Simulation summary

Hf$_{2}$TiTe$_{4}$ (space group C2/m)
functional: r2SCAN+rVV10
average volume per atom: 26 Å^3/atom

C$_{16}$H$_{10}$HgN$_{4}$S$_{4}$ (space group C2)
functional: r2SCAN+rVV10 shifted to the HSE06 gap
energy at which direct absorption first reaches 1 per micrometre: 3.83 eV
calculated blueshift of the absorption onset from the bandgap: 0.39 eV
energy at which direct absorption first reaches 10 per micrometre: 3.96 eV
α$_{direct}$ at λ = 589 nm: 0.00 per μm
η$_{max}$ of an ideal 0.5 μm thick solar cell (direct transitions only): 0.6 %